Calculated properties

Si(111), with one H on each top Si atom, etch step (*Si)2Si(OH)2 + H2O(g) + NH3(g) → (*Si)Si(OH)3 + *SiH + NH3(g) (H2O breaking the Si-Si back bond, with NH3 as the proton's relay; once the site has reacted with 1 H2O), 1.15 nm² cell by transition-state theory on HSE06-D3(BJ)//r2SCAN+rVV10 (remark: r2SCAN+rVV10 missed its lab check on barriers; a higher saddle may lie on the way) -> log10 k_ads→TS (s⁻¹) at 25 °C, adsorbed state as reactant -7.3, log10 k_ads→TS (s⁻¹) at 250 °C, adsorbed state as reactant 0.9, log10 k_ads→TS (s⁻¹) at 600 °C, adsorbed state as reactant 5.3
α-cristobalite SiO2(101) with 4.9 single silanols per nm², reaction O-MoCl4* + MeOH → O-MoCl3(OMe)* + HCl (co-reactant's ligand exchange; following O-H* + MoCl5 → O-MoCl4* + HCl; the grafted Mo is bonded to one O of the surface), 1.63 nm² cell by transition-state theory on rev-vdW-DF2//r2SCAN+rVV10 (remark: r2SCAN+rVV10 missed its lab check on barriers; the products lie above the transition state; the saddle may be that of another motion) -> log10 k_ads→TS (k in s⁻¹) at 400 °C 8.2
2×1-reconstructed Si(001), otherwise H-terminated, reaction SiH2Cl* → SiH* + HCl(g) (elimination from an adsorbed fragment; the group's Cl leaves with one of its own H atoms) at the two atoms of one dimer (Ge-SiH2Cl and Ge-H), 2.36 nm² simulation cell by transition-state theory on ωB97M-V//r2SCAN+rVV10 (remark: not checked against measurements) -> log k (base 10, s⁻¹) relative to the beginning of the reaction pathway, T = 400 °C -9.5, log k (base 10, s⁻¹) relative to the beginning of the reaction pathway, T = 600 °C -4.2, log k (base 10, s⁻¹) relative to the beginning of the reaction pathway, T = 800 °C -0.8, log k (base 10, s⁻¹) relative to the beginning of the reaction pathway, T = 1000 °C 1.5